According to r²SCAN, the (0001) surface of Ti2Pd2Sn in R-3m (4.7 Å film) has a magnetic moment of 0.4 μB/atom.

At the r²SCAN level, the (010) surface of Ga2Mn2Sc2C in C2/m (4.9 Å film) shows a magnetic moment of 1.1 μB/atom.

According to r²SCAN, the (100) surface of Ni3Pt2Fe2 in C2/m (4.1 Å film) has a magnetic moment of 1.4 μB/atom.

At the r²SCAN level, UCuSb2 in P4/nmm shows a magnetic moment of 0.6 μB/atom.

At the HISS level, CoRhRu in I4mm (remark: doubtful: the cells may be in different spin or electronic states, so their differences needn't come from the stated change) shows a magnetic moment of 1.2 μB/atom.

At the GGA-PBEsol level, RhSrF6 in R-3m shows a magnetic moment of 0.1 μB/atom.

According to optPBE-vdW, Co3Fe2Mn6Ge in Amm2 has a magnetic moment of 1.9 μB/atom.

At the r²SCAN level, SrAgCrTe3 in P21/m shows a magnetic moment of 0.5 μB/atom.